Simulation summary

HSE06 on r2SCAN geometries gives an O atom (bonded to 2 In and 1 Ga; 1.55 Å from the defect) at interstitial H (charge +1; as a hydroxyl; nearest metals In at 2.5 Å, Ga at 2.5 Å, Zn at 2.5 Å, In at 2.5 Å and In at 3.0 Å) in amorphous InGaZnO4 (remark: such values missed their lab check; a learned potential made the glass) a ¹⁷O QCC (C_Q) of -2.63 MHz.